Calculated properties

MeSO3H adsorbed on bare TiN(100), 0.86 intact molecules per nm² by rev-vdW-DF2 (remark: at best metastable, as a reacted form is lower in r2SCAN+rVV10) -> d_min(O_ads-Ti_surf) 2.37 Å
MeOH adsorbed on bare C54-TiSi2(001), 0.64 intact molecules per nm² by r²SCAN+rVV10 (remark: the thin slab distorts; the surface is metastable, as it has a lower form) -> d_min(O_ads-Ti_surf) 2.16 Å, largest change in C-O bond length on adsorption 0.022 Å, largest change in O-H bond length on adsorption 0.009 Å, largest change in C-H bond length on adsorption -0.005 Å